First-principles data

Task: estimate the DFT-HSE06 result for Fe on Ga's site next to Zn on Ga's site in wurtzite GaN (P63mc) (charge -1, spin 5/2, about Cs symmetry).
Answer: total net spin on iron atoms 4.12 electrons, total net spin on gallium atoms 0.10 electrons, total net spin on nitrogen atoms 0.76 electrons and total net spin on zinc atoms 0.01 electrons

Task: estimate the DFT-r2SCAN result for an O vacancy with added 2 H near the interface of amorphous HfO2 on amorphous SiO2 (2.7 Å into the amorphous HfO2 from interface 1) (remark: one site in one model; this method missed its lab check).
Answer: bond length O-H (q = +2) 0.976 Å, harmonic O-H stretch wavenumber, charge state +2 3548 cm-1, anharmonic O-H stretch LVM frequency, charge state +2 3330 cm-1, harmonic O-D stretch wavenumber at charge state +2 2583 cm-1 and O-D stretch frequency including anharmonicity, defect charge +2 2467 cm-1

Task: estimate the HISS result for V_Si near the nitrided SiO$_{2}$/4H-SiC interface on the polar faces (3.2 Å into the 4H-SiC from interface 1, the Si face, (0001), of 4H-SiC against nitrided SiO2, at a site bonded to 4 C) (remark: one site in one model; one charge is only metastable; the same calculation in HSE06 missed its lab check).
Answer: ε(-3/-4) − E$_{VBM}$, 4H-SiC 3.72 eV

Q: What does HSE06 ΔSCF on r2SCAN+rVV10 geometries give for a Cl atom (in Cl2Si; bonded to Si; one of 2 alike) of the adsorbed product of the step SiCl3* → SiCl2* + Cl* (earlier: Si2Cl6 dissociates at its bond to SiCl3; SiCl3 = trichlorosilyl) on bare monoclinic ZrO2(-111) (coverage 0.75 per nm²) (remark: not checked against measurements; the product may have lower forms)?
A: The ΔBE(Cl 2p3/2) vs. Cl bonded to Si in Si$_{2}$Cl$_{6}$(g) is -2.04 eV.

Task: estimate the rev-vdW-DF2 result for the transition state for S penetration into the Si-terminated CoSi$_{2}$(111) surface (S areal density 2.0 nm⁻², path endpoints: lowest-energy subsurface sites ≤ 2.58 Å and 2.58–5.16 Å deep) (remark: the saddle leads to a state with a displaced host atom).
Answer: max. host atom displacement 0.98 Å and strain energy in the host matrix 3.72 eV

Q: What does r2SCAN+rVV10 give for a surface O atom (bonded to 2 Ga, and to C of the adsorbate; 0.1 Å above the adsorbate-free surface's top heavy atom) beside intact adsorbed Mo(CO)6 on bare β-Ga2O3(010) (coverage 0.73 per nm²) (remark: the surface is metastable, as it has a lower form)?
A: The smallest bond length d(O–Ga) is 1.98 Å, the O-Ga bond length (max) is 2.10 Å and the substrate–adsorbate bond distance d(O–C) is 1.34 Å.

Q: What does ωB97M-V//ωB97X-D3(BJ) give for the oxidative addition reaction Co(CO)$_{3}$ + CH$_{3}$OH → CoH(CH$_{3}$O)(CO)$_{3}$ in the gas phase (remark: this method missed its lab check on transition metals' reaction enthalpies; the path may end in a higher isomer of the product)?
A: The enthalpy of reaction at 298 K is 28.6 kJ mol⁻¹, the molar Gibbs energy change on reaction at 100 °C and a pressure of 1 bar is 83.6 kJ mol⁻¹, the molar Gibbs energy change on reaction at 200 °C and a pressure of 1 bar is 98.8 kJ mol⁻¹, the molar Gibbs energy change on reaction at 300 °C and a pressure of 1 bar is 113.9 kJ mol⁻¹ and the molar Gibbs energy change on reaction at 400 °C and a pressure of 1 bar is 128.7 kJ mol⁻¹.

Q: What does rev-vdW-DF2 give for AlH$_{2}$* → AlH* + H* on η2-CuAl(001) (Al/Cu-terminated, axis convention b < c < a) (remark: this method missed its lab check)?
A: The E$_{a}$ from the adsorbed reactant is 0.51 eV.

Q: What does HISS + one-dimensional multiphonon theory with HSE06 coupling give for the $\mathrm{Fe_{Ti}}$ defect in rutile TiO$_{2}$ (total magnetic moment 3 μB for q = +1 and 4 μB for q = 0) (remark: one charge is never the lowest (negative U); the spin is unsure; depends on the cell's size; the host also self-traps holes; other routes probably dominate; such values missed their lab check badly, and real capture can be far faster)?
A: The direct multiphonon-emission cross section for valence-band hole capture at 300 K, q = 0 is 9.5e-19 cm².

Q: What does r2SCAN with HSE06 band edges give for the $\mathrm{C_{Zn}}$ defect in Zn$_{4}$SeS$_{3}$ (No. 215) (alloy with an ordered atomic arrangement) (remark: a charge may not be stable; the host's gap may be too narrow)?
A: The (+1/0) CTL above the VBM is 1.54 eV, the (+1/0) CTL below the CBM is 1.50 eV, the (0/-1) CTL above the VBM is 1.59 eV and the (0/-1) CTL below the CBM is 1.44 eV.

Task: estimate the r2SCAN+rVV10 result for layered hexagonal (held flat) ZnO with Mn on 25% of the cation sites (stress-free, one quasi-random Zn36Mn12O48 cell).
Answer: mean q$_{B}$(Zn) 1.30 e, mean q$_{B}$(Mn) 1.46 e and mean q$_{B}$(O) -1.34 e

Q: What does rev-vdW-DF2//r2SCAN+rVV10 give for the reaction SiH2* → SiH* + H* (decomposition of an adsorbed fragment; the group's H moves to a surface Si atom that is two bonds from its site) bridging the two atoms of one dimer (Si and Si) on Si$_{0.5}$Ge$_{0.5}$(001)-(2×1) at the Si in-plane lattice parameter (ε = −2.0%), otherwise clean (2.36 nm² slab cell) (remark: not checked against measurements; one random arrangement of the alloy; the path was followed in a higher electronic state)?
A: The reaction energy, E(products) − E(reactants) is 0.16 eV.

Q: What does r2SCAN+rVV10 give for NH$_{2}$ on chlorinated α-Al$_{2}$O$_{3}$(0001) (5.1 nm⁻² terminal Cl, 5.1 nm⁻² bridging OH) (molecular adsorption, coverage 0.73 nm⁻²) (remark: at best metastable, as a reacted form is lower in r2SCAN+rVV10)?
A: The net Bader charge of the adsorbate is -0.19 e, the VL shift upon adsorption is -0.53 eV and the magnitude of the net Hirshfeld spin moment on the adsorbate is 0.62 μ_B.

Q: What does binary-encounter-Bethe (BEB) theory on G0W0 levels//ωB97X-D3(BJ) give for gaseous Ir(MeCp)(C2H4)2 (name: bis(ethylene)(methylcyclopentadienyl)iridium) (remark: not checked against measurements)?
A: The maximum total ionisation cross section by electron impact is 35.5 Å² and the E(σ$_{max}$) for electron-impact ionization is 69 eV.

Task: estimate the r2SCAN molecular dynamics result for a recoiling As atom in InGaAs2 (CuAu-ordered zinc blende structure, bonded to 2 Ga and 2 In, 144-atom cell at 0 K, kicked along [-1 0.25 0.08], 41° from pointing at a bonded neighbour, on a line that passes 1.6 Å from the Ga atom 1.9 Å ahead, one trajectory after a recoil of 17.2 eV).
Answer: recoil atom kinetic energy after 6.41 fs 16.29 eV, recoil atom kinetic energy after 8.14 fs 15.74 eV, recoil atom kinetic energy after 11.72 fs 14.29 eV, recoil atom kinetic energy after 19.51 fs 11.02 eV, recoil atom kinetic energy after 28.25 fs 9.46 eV and recoil atom kinetic energy after 39.94 fs 8.37 eV

Task: estimate the HISS result for an N dangling bond back-bonded to two Si with F added, near the interface of Si$_{3}$N$_{4}$ with the polar faces of GaN (2.7 Å inside the a-Si$_{3}$N$_{4}$ layer, measured from interface 1 with the Ga-face (0001) of GaN) (remark: one site in one model; the carrier is trapped on other atoms nearby; the site was built around H, so may be tight; a lower structure may be missing; not checked against measurements).
Answer: fluorine binding energy (positive when bound, relative to the free atom) for a charge-conserving reaction at q = 0 2.14 eV